DFT results

The reaction BCl3 → BCl2* + Cl* (dissociative adsorption) on bare HfO2(-111) (monoclinic) (1.31 nm² cell) was studied in r2SCAN+rVV10, where its new B-O bond length in the product equals 1.32 Å and its new Cl-Hf bond length in the product equals 2.44 Å.
Within ωB97M-V//r2SCAN+rVV10, the reaction H2(g) + Cl* → H* + HCl(g) (exchange with a surface group; the molecule's H atom bonds to the surface group's Cl atom, and the rest of the molecule stays on the surface) at a surface In atom on otherwise clean InP(111)A-2×2 (a neighbouring P bears H, 1.80 nm² cell) (remark: not checked against measurements; the products lie above the transition state; the saddle covers only part of the step) is found to have an Ea from the start of the path of 0.44 eV, a transition-state energy relative to the separated reactants of 0.34 eV and an effective energy barrier including the desorption step (largest climb from any state to any later state) of 1.39 eV.